First-principles data

| crystal | space group | case | theory | substitution energy E$_{sub}$ [eV] |
|---|---|---|---|---|
| 4H-SiC | - | Al$_{\mathrm{Si}}$ center (site 2 of 2), site fraction 1/16 | PBE | 1.62 |
| In$_{2}$NP | No. 160 | S$_{\mathrm{N}}$ center, site fraction 1/7 | PBEsol | -1.93 |